DFT results

rVV10 run on Bi2InSbSe6 (space group No. 6) (remark: doubtful: it includes the strain energy of another functional's geometry) finished: energy of mixing from BiSbSe3 and BiInSe3 in the P21/m structure = 1.095 meV/atom